A surface Ru atom (bonded to 2 H and 9 Ru; level with the adsorbate-free surface's top heavy atom; one of 3 alike) beside reacted atomic F (turned into HF (with H from the slab, with no bond to the surface)) on Ru(0001), with a full layer of H in fcc hollows (coverage 0.99 per nm²) was studied in PBEsol ΔSCF on r2SCAN+rVV10 geometries (remark: its lab check passed, but had no case like this; other products may be lower), where its Fermi-referenced Ru 3d5/2 XPS binding energy calibrated to a single measured peak equals 279.75 eV and its Ru 3d5/2 chemical shift referenced to the substrate's own Ru 3d5/2 line equals -0.24 eV.